First-principles data

ordered In0.5Al0.5Sb in #115 ((110) plane strained biaxially by +2%, remaining dimensions unchanged) was studied in GGA-PBEsol, where its strain energy equals 8.101 meV per atom and its mean biaxial stress (tension positive) equals 1.959 GPa.

PtNiFe2B4 in #6 was studied in GGA-PBEsol, where its a-axis lattice constant equals 3.972 Å, its b lattice parameter equals 3.112 Å, its c-axis length equals 5.438 Å, its D_calc equals 10.10 g/cm^3, its average nearest-neighbor distance equals 1.971 Å and its angle β between the conventional lattice vectors a and c equals 91.02 °.

Within GW (G0W0@PBE), zinc-blende GaP is found to have a calculated energy gap of 2.11 eV. When it is measured, the band gap is 2.25 eV (zincblende, indirect).

Within GGA-PBEsol, InLi2Tm in #225 is found to have a formation energy of -0.28 eV per atom.

Within PBE+D3(BJ), ZnSn7O8 in #25 is found to have a harmonic mean of the directional hole effective masses of 2.002 mₑ.

SnNbCa2O6 in #87 was studied in GGA-PBEsol, where its DOS near EF (about ±0.2 eV) equals 0.314 states/eV per atom.

ordered Ge0.375Si0.625 in #25 ((001) plane strained biaxially by +2%) was studied in GGA-PBEsol, where its strain energy equals 7.735 meV per atom and its mean biaxial stress (tension positive) equals 2.830 GPa.

MoReS4 in P-6m2 (at 2 GPa) was studied in DFT-LDA, where its DOS near EF (about ±0.2 eV) equals 0.549 states/eV per atom and its maximum local spin moment equals 0.000 μB.